First-principles data

When interstitial F in the Ru(101̄0) subsurface (7 F adatoms per cell (10.1 nm⁻²), the most weakly bound one moved to its preferred site between 2.15 and 4.3 Å deep while the rest remain adsorbed) is calculated with r2SCAN+rVV10 on rescaled rev-vdW-DF2 geometries (remark: the same calculation in rev-vdW-DF2 missed its lab check on pure metals), the energy with respect to surface-adsorbed F is 5.82 eV.